When the reaction Ni(CH2CHCH2)(Cp)* → Ni(cyclo[CCHCHCHCH])(CH2CHCH2)* + H* on Al/Ni-terminated NiAl(110) precovered with 3.2 I per nm² (0.94 nm² cell) is calculated with RPBE//rev-vdW-DF2, the apparent activation energy relative to the gas-phase reactant is 1.75 eV and the change in transition-state energy from the clean surface, with both energies relative to the gas is 0.25 eV.